compound, system, functional, remark, result
V_O near the interface of amorphous Al2O3 deposited on monolayer WSe2, "1.7 Å into the amorphous Al2O3 from interface 1, total charge +1, reaction: H in the O vacancy → the vacancy + H on a nearby anion", HISS + transition-state theory with a kT/h prefactor, one path at one site in one model; may include a change elsewhere in the stack; not checked against measurements, "lg(kf/s⁻¹), ZPE-corrected, at 125 °C -6.2; lg(kf/s⁻¹), ZPE-corrected, at 400 °C 1.8; base-10 logarithm of the reverse rate constant (s⁻¹) including zero-point energy at 125 °C -1.2; base-10 logarithm of the reverse rate constant (s⁻¹) including zero-point energy at 400 °C 4.8"
vacant O site near the boundary between non-crystalline SiO2 and non-crystalline InGaZnO4 (model 2), "1.8 Å into the amorphous SiO2 from interface 1, total charge +1, reaction: among the atoms of Si-H-Si, a step that breaks In-O, In-O, Zn-O, O-Si and Si-H and forms In-O, In-O, Si-Si and O-H", HSE06 + transition-state theory with a kT/h prefactor, "one path at one site in one model; a more direct path may be much lower; more than one step, with one saddle converged; not checked against measurements", "lg(kf/s⁻¹), ZPE-corrected, at 125 °C -30.2; lg(kf/s⁻¹), ZPE-corrected, at 400 °C -12.3"